Computed values

According to PBEsol, Si: the Si(001) surface with 1 C, 2 Ge and 1 H added, structure 4e5bd5 has an energy relative to the initial configuration of -0.29 eV.